Simulation summary

P incorporated on the Te sublattice (P_Te) in Cd2HgSeTe2 (space group C2) (1 of 8 replaced) was studied in PET-MAD-S 1.6 (machine-learned potential), where its substitution energy E_sub equals 1.1 eV. Mg incorporated on the Na sublattice (Mg_Na) in NaAgF6 (space group R-3) (1 of 4 replaced) was studied in r2SCAN meta-GGA, where its substitution energy E_sub equals -4.0 eV. Li incorporated on the Co sublattice (Li_Co) in V3Co (space group Pm-3n) (1 of 8 replaced) was studied in DFT (PBEsol), where its substitution energy E_sub equals 2.7 eV. Within r2SCAN meta-GGA, P substituting for Te (site 1 of 2) in Cu2CdGeSTe3 (space group Cm) (1 in 12) is found to have a substitution energy E_sub of 0.7 eV.